First-principles data

formula & system & method & result \\
\hline
transition state of the gas-phase protolysis Rh(CH2CHCHCH2)Cp + CH3OH → Rh(CH2CHCHCH2)(CH3O) + CpH & on the S = 0 spin surface & ωB97X-D3(BJ) & Rh-C distance (breaking bond) 2.34 Å; Rh-C Mayer bond order (breaking bond) 0.82; H-O distance (breaking bond) 1.28 Å; H-O Mayer bond order (breaking bond) 0.34; Rh-O distance (forming bond) 2.02 Å; Rh-O Mayer bond order (forming bond) 0.39 \\
the transition state of the gas-phase protolysis Rh(CH2CHCHCH2)Cp + CH3C(O)OH → Rh(CH2CHCHCH2)(CH3C(O)O) + CpH & singlet path & ωB97X-D3(BJ) & Rh-C distance (breaking bond) 2.31 Å; Rh-C Mayer bond order (breaking bond) 0.82; H-O distance (breaking bond) 1.26 Å; H-O Mayer bond order (breaking bond) 0.42; Rh-O distance (forming bond) 2.11 Å; Rh-O Mayer bond order (forming bond) 0.34 \\
gas-phase ligand exchange Rh(Me-amd)(CO)2 + Zn(C2H5)2 → Rh(C2H5)(CO)2 + Zn(Me-amd)(C2H5) & Me-amd: N,N'-dimethylacetamidinate & ωB97X-D3(BJ) & Rh-C distance (new bond in the first product) 2.05 Å; Rh-C Mayer bond order (new bond in the first product) 0.75; Hirshfeld charge on the Rh in the first product 0.14 e \\